Ge3 Mo1 Si1 W1 (Amm2) / r²SCAN / mean atomic volume: 14.6 Å³/atom
Al3 Ca1 Ru2 (P4/mmm) / TM / average DOS within approximately ±0.2 eV of the Fermi level: 0.557 states/eV per atom